Calculated properties

| Crystal | Symmetry | Functional | Remark | Highest zone-center phonon [cm-1] |
|---|---|---|---|---|
| KCuSe | Cmcm | PET-OMat-S (machine-learned potential) | without LO-TO splitting | 306 |